Within GFN1-xTB (tight binding), GeSi5C6 (P31m) (+0.5% biaxial strain in the (10-10) plane) is found to have a hole mass (harmonic mean over directions) of 0.986 m_e, an energy relative to the unstrained cell of 0.782 meV/atom and a mean in-plane stress, positive in tension of 2.198 GPa.

BiFePb2O6 (Fm-3m, #225) (at 4 GPa) was studied in DFT-PBEsol, where its density of states within about 0.2 eV of the Fermi level equals 0.242 states/eV per atom, its spin polarisation near the Fermi level equals -79.38 % and its largest spin moment on one atom equals 2.314 μB.